Computed values

## AlB₂PAs₂ [#44], substitutional silicon on the arsenic site, 1 in every 18 substituted
DFT-r2SCAN results
unit-cell parameter a: 3.499 angstrom
unit-cell parameter b: 10.57 angstrom
cell length c: 5.103 angstrom
avg. dopant–NN distance (3 neighbors): 2.069 angstrom
ΔV/V (per-atom volumes): -0.323 %

## VW8 [I4/mmm], (100) surface, 4.7 Å film
MACE-MPA-0 (machine-learned potential) results
E_surf: 4.21 J m-2

## La2Ni2Ga [P4/mbm], Fe substituting for Ni, 1 in 12
DFT-r2SCAN results
mean density of states in a window of roughly ±0.4 eV centred on E_F: 0.709 states/eV per atom

## AuCu₂Sn₃ [#164], neutral tin vacancy (site 1 of 3), supercell size: 36 atoms
DFT-PBEsol results
mean density of states in a window of roughly ±0.4 eV centred on E_F: 0.360 states/eV per atom